DFT results

compound & system & theory & intrinsic atomic orbital partial charge on iridium [e] & q_IAO(gly) [e] & average intrinsic atomic orbital (IAO) charge per coordinated water molecule [e] & most positive IAO partial charge among the hydrogen atoms [e] \\
\hline
aqueous [Ir(C2H4NO2)(H2O)4]²⁺ ion & octahedral, singlet, ligand bound by 1 amine N and 1 carboxyl O; ligand, in any protonation state: glycinate & ωB97M-V/SMD//B3LYP-D4 with no outer waters & 1.32 & -0.27 & 0.24 & 0.455 \\